With r²SCAN, we obtain for Pd₇InBi₂ [#139] a hyperbolic spectral bandwidth Δ(ħω) of 0.00 eV and an interband ε2 averaged over 800–2500 nm of 48. Calculations on ordered Mg₃In₀.₈Al₀.₂ [#123] with r²SCAN yield a hyperbolic spectral bandwidth Δ(ħω) of 0.00 eV and an interband ε2 averaged over 800–2500 nm of 45. Calculations on NiPd9Sn2 [P4/mmm] with r²SCAN yield an atomic volume of 15 Å³/atom. With r²SCAN, we obtain for MnNi₂Al₅ [#139] a magnitude of CQ(Ni) of 1.41 MHz and a highest ν_NQR(Ni) of 0.705 MHz. With r²SCAN with spin–orbit coupling, we obtain for Th₃Co₃Sb₄ [#220] a μ₀M_spin of 0.16 T. With r²SCAN, we obtain for Hf₃Ti₄TaN₈ [#166] a DOS at the Fermi level (SOC included) of 0.39 per eV per atom and a cohesion energy calculated with SO coupling of 6.94 eV/atom. With r²SCAN, we obtain for Ba₂Pt₂Al [#15] a R(450 nm) of 43 %, a R(550 nm) of 53 %, a R(633 nm) of 58 % and a R(650 nm) of 58 %. With r²SCAN+rVV10, we obtain for ordered SnSb₀.₅As₀.₅ [#160] a R(450 nm) of 74 %, a R(550 nm) of 71 %, a R(633 nm) of 72 % and a R(650 nm) of 72 %.